{"compound": "KPPt3", "space_group": "P4mm", "method": "PBEsol", "density [g/cm³]": 12.31, "energy above competing phases [meV/atom]": 69, "states at Fermi level [per eV per atom]": 0.20}
{"compound": "Li2LaAlSe4", "space_group": "I-42m", "method": "r²SCAN", "density [g/cm³]": 4.48, "energy above competing phases [meV/atom]": 33, "cohesive energy [eV/atom]": 4.20}
{"compound": "Bi2Cu3La3Sb2", "space_group": "I213", "method": "r²SCAN", "density [g/cm³]": 8.46, "cohesive energy [eV/atom]": 4.17}
{"compound": "CoPt2RhO5", "space_group": "Imm2", "method": "r2SCAN+U", "density [g/cm³]": 10.13, "energy above competing phases [meV/atom]": 189, "states at Fermi level [per eV per atom]": 0.38}
{"compound": "CuMg2", "space_group": "Fddd", "method": "r2SCAN+rVV10", "density [g/cm³]": 3.53, "energy above competing phases [meV/atom]": -25, "cohesive energy [eV/atom]": 2.67, "states at Fermi level [per eV per atom]": 0.28}
{"compound": "AlLi2Mg", "space_group": "F-43m", "method": "r²SCAN", "density [g/cm³]": 1.49, "energy above competing phases [meV/atom]": 25, "cohesive energy [eV/atom]": 2.23, "states at Fermi level [per eV per atom]": 0.29}
{"compound": "Al2Fe2SiTe2", "space_group": "C2/m", "method": "r²SCAN", "density [g/cm³]": 5.19, "energy above competing phases [meV/atom]": 133, "cohesive energy [eV/atom]": 3.96, "states at Fermi level [per eV per atom]": 0.31}
{"compound": "O8PbRe2", "space_group": "P-3", "method": "r²SCAN", "density [g/cm³]": 5.96, "energy above competing phases [meV/atom]": -166, "cohesive energy [eV/atom]": 5.44, "observed": "O8PbRe2 (phase not stated): density 6.93 g/cm³"}
{"compound": "Be4GeTe5", "space_group": "P63mc", "method": "r2SCAN+rVV10", "density [g/cm³]": 5.27, "cohesive energy [eV/atom]": 3.55}
{"compound": "In3Te2Se2", "space_group": "C2/m", "method": "r2SCAN+rVV10", "density [g/cm³]": 6.44, "energy above competing phases [meV/atom]": 35, "cohesive energy [eV/atom]": 3.12, "states at Fermi level [per eV per atom]": 0.21}
{"compound": "Sc3Se5Y2", "space_group": "R-3m", "method": "r²SCAN", "density [g/cm³]": 5.38, "energy above competing phases [meV/atom]": 22, "cohesive energy [eV/atom]": 5.18, "states at Fermi level [per eV per atom]": 0.53}
{"compound": "Lu3TaNb2O12", "space_group": "C2/c", "method": "r²SCAN", "density [g/cm³]": 8.44, "energy above competing phases [meV/atom]": 1, "cohesive energy [eV/atom]": 7.23}
{"compound": "Cu3Ge", "space_group": "Fm-3m", "method": "r²SCAN", "density [g/cm³]": 8.78, "energy above competing phases [meV/atom]": 66, "cohesive energy [eV/atom]": 3.82, "states at Fermi level [per eV per atom]": 0.22}
{"compound": "Na5(BrO3)4F·2H2O", "space_group": "I4", "method": "r2SCAN+rVV10", "density [g/cm³]": 2.64, "cohesive energy [eV/atom]": 3.05}
{"compound": "HfN2Ta2", "space_group": "P63/mmc", "method": "r²SCAN", "density [g/cm³]": 14.93, "cohesive energy [eV/atom]": 7.66, "states at Fermi level [per eV per atom]": 0.222}
{"compound": "MgOsSnZr", "space_group": "F-43m", "method": "r²SCAN", "density [g/cm³]": 9.87, "energy above competing phases [meV/atom]": 115, "cohesive energy [eV/atom]": 5.00}
{"compound": "Er7Ir2Se2", "space_group": "Imm2", "method": "r²SCAN", "density [g/cm³]": 10.77, "energy above competing phases [meV/atom]": -1, "states at Fermi level [per eV per atom]": 0.49}
{"compound": "TaMoCN", "space_group": "Pmm2", "method": "r²SCAN", "density [g/cm³]": 11.89, "energy above competing phases [meV/atom]": 28, "cohesive energy [eV/atom]": 7.23, "states at Fermi level [per eV per atom]": 0.14}
{"compound": "TlSe", "space_group": "R-3m", "method": "rev-vdW-DF2", "density [g/cm³]": 7.36, "energy above competing phases [meV/atom]": 144, "states at Fermi level [per eV per atom]": 0.07, "observed": "TlSe (tetragonal, I4/mcm): density 8.15 g/cm³"}
{"compound": "InKPSb3", "space_group": "Pnma", "method": "r²SCAN", "density [g/cm³]": 4.62, "cohesive energy [eV/atom]": 2.66}
{"compound": "CrP", "space_group": "P-6m2", "method": "r²SCAN", "density [g/cm³]": 5.69, "energy above competing phases [meV/atom]": 185, "cohesive energy [eV/atom]": 3.82, "states at Fermi level [per eV per atom]": 0.47, "observed": "CrP (Pnma): density 5.49 g/cm³ (theoretical density)"}
{"compound": "K2SnSi3As6", "space_group": "C2/c", "method": "r²SCAN", "density [g/cm³]": 3.77, "energy above competing phases [meV/atom]": 34, "cohesive energy [eV/atom]": 3.33}
{"compound": "CuIr4Li3Si4Ti4", "space_group": "P-43m", "method": "r²SCAN", "density [g/cm³]": 9.06, "energy above competing phases [meV/atom]": 53, "cohesive energy [eV/atom]": 5.49}
{"compound": "CaN2Ta", "space_group": "Fd-3m", "method": "r²SCAN", "density [g/cm³]": 8.60, "energy above competing phases [meV/atom]": 37, "states at Fermi level [per eV per atom]": 0.22}
{"compound": "AgZn2GaSe4", "space_group": "Pc", "method": "r²SCAN", "density [g/cm³]": 5.44, "energy above competing phases [meV/atom]": 16, "cohesive energy [eV/atom]": 3.02}
{"compound": "B3Ga3O13Zn4", "space_group": "P-43n", "method": "r²SCAN", "density [g/cm³]": 4.69, "energy above competing phases [meV/atom]": 79, "cohesive energy [eV/atom]": 5.10}
{"compound": "NiO6PdRh2", "space_group": "R3", "method": "r2SCAN+U", "density [g/cm³]": 7.43, "energy above competing phases [meV/atom]": 74}
{"compound": "NiO4Pt3", "space_group": "Fmmm", "method": "r2SCAN+U", "density [g/cm³]": 11.89, "energy above competing phases [meV/atom]": 81, "states at Fermi level [per eV per atom]": 0.26}
{"compound": "AgCu2Se4V", "space_group": "P-42m", "method": "r²SCAN", "density [g/cm³]": 5.21, "energy above competing phases [meV/atom]": -6, "cohesive energy [eV/atom]": 3.70}
{"compound": "MgMn4S5", "space_group": "R-3m", "method": "r²SCAN", "density [g/cm³]": 3.87, "energy above competing phases [meV/atom]": 42, "cohesive energy [eV/atom]": 4.13}
{"compound": "Br7Cs3S2Ti2", "space_group": "Cmcm", "method": "r²SCAN", "density [g/cm³]": 3.97, "energy above competing phases [meV/atom]": 16, "cohesive energy [eV/atom]": 3.62}
{"compound": "N12Sc7Ti4", "space_group": "P-1", "method": "r²SCAN", "density [g/cm³]": 4.40, "energy above competing phases [meV/atom]": 23, "cohesive energy [eV/atom]": 6.54, "states at Fermi level [per eV per atom]": 0.13}